Calculated properties

- bare Si(100), with buckled dimers (p(2×2)), band of the antisymmetric N-C stretch of CH3 bonded to N (mixed with the bend of CH bonded to two C and Hf; rock of CH3 bonded to N; the 3rd highest in wavenumber of 3 such; one mode per cell) at the reacting site after the step HfCp(NMe2)3 → Hf(C5H5)(NMe2)2* + NMe2*, 1.2 nm² cell: rev-vdW-DF2 (remark: not checked against measurements; the product may have lower forms) infrared intensity I<sub>⊥</sub> (per cell, field perpendicular to the surface plane) 0.6 km/mol
- amorphous InGaZnO<sub>4</sub> surface carrying 6.9 × 10¹⁴ OH/cm², band of the antisymmetric C-H stretch of CH3 bonded to Si (the higher in wavenumber of 2 such; 3 modes per cell) at the reacting site after the step O-H* + O-SiMe2(NMe2)* → (O)2SiMe2* + HNMe2 (earlier: SiMe2(NMe2)2 binds at O-H and loses NMe2 as HNMe2), 1.2 nm² per periodic cell: DFT-PBEsol (remark: not checked against measurements; one small patch, and a learned potential made the glass; the product may have lower forms; rough, from few k-points) total in-plane IR intensity per cell (both components added) 38 km/mol
- amorphous SiO2 with 4.1 OH per nm², band of the antisymmetric Si-O stretch of OH bonded to Si (mixed with the Si-O stretch of O bonded to Hf and Si; 2 modes per cell) at the reacting site before the step O-H* + (O)2Hf(NEtMe)2* → (O)3Hf(NEtMe)* + HNEtMe (earlier: Hf(NEtMe)4 binds at O-H and loses NEtMe as HNEtMe, then the grafted group loses NEtMe as HNEtMe to another O-H), 1.5 nm² cell: DFT-PBEsol (remark: not checked against measurements; one small patch, and a learned potential made the glass; rough, from few k-points) total in-plane IR intensity per cell (both components added) 270 km/mol
- hydroxylated monoclinic HfO2(-111), with 2.3 terminal OH and 2.3 bridging OH per nm², band of the skeletal bend at C bonded to Mo and O (mixed with the skeletal bend at Mo bonded to five C and O; the 2nd highest in wavenumber of 4 such; one mode per cell) at the reacting site after the step Mo(CO)6 → Mo(CO)5* + CO, 1.3 nm² cell: DFT-PBEsol (remark: not checked against measurements; the product may have lower forms) infrared intensity I<sub>⊥</sub> (per cell, field perpendicular to the surface plane) 0.7 km/mol